Computed values

## monoclinic Al1 Ga1 N2 in Cm, monoclinic
DFT (LDA) results
conduction-band effective mass: 0.25 mₑ

## Pd6CuAl2 in Fmmm
hybrid DFT (HSE06) results
DOS near E$_{F}$ (about ±0.2 eV): 0.248 states/eV per atom

## orthorhombic As1 Ga2 P1 in Pmc2$_{1}$, orthorhombic
PET-OMAD-S+D3(BJ) (machine-learned potential) results
bulk modulus B: 78 GPa

## tetragonal Cd2 Se1 Te1 in P$\bar{4}$m2, tetragonal, +1% uniaxial strain along [100]
hybrid DFT (HSE06) results
computed smallest direct gap: 1.027 eV

## ScMnC2 in P4/nmm
DFT (PBEsol) results
DOS near E$_{F}$ (about ±0.2 eV): 0.582 states/eV per atom
spin polarization near the Fermi level: 6.43 %
G$_{VRH}$: 90.05 GPa
Young's modulus (Voigt–Reuss–Hill average): 235.5 GPa
elastic stiffness coefficient c$_{11}$: 297.6 GPa
elastic stiffness coefficient c$_{12}$: 173.8 GPa

## InScZnO4 in R3m, +1% biaxial strain in the (0001) plane
DFT (PBEsol) results
remark: doubtful
direction-averaged hole mass m$_{h}$ (harmonic mean): 2.171 mₑ

## hexagonal Ac1 Cs1 S2 in P6$_{3}$/mmc, hexagonal
DFT (PBEsol) results
conduction-band effective mass: 0.56 mₑ

## trigonal Sc1 Se3 Si1 in P$\bar{3}$1m, trigonal
r2SCAN+D3(BJ) results
ΔH$_{f}$: -1.23 eV/atom